DFT results

* VMoZn4 [F-43m]: r2SCAN volume 14 Å³/atom
* Rb3AmP2S8 [P21]: r2SCAN+rVV10 volume 26 Å³/atom
* BaAg2O3 [Pmmn]: r2SCAN volume 17 Å³/atom
* Tl2RhW3O12 [C2/m]: r2SCAN volume 15 Å³/atom